Calculations on ZrSe2I2 (space group C2/m) with rVV10 yield a V/N of 32.9 Å3/atom.

With r²SCAN, we obtain for V6GeSn5 (space group P3m1) (remark: doubtful) a V/N of 24.6 Å3/atom.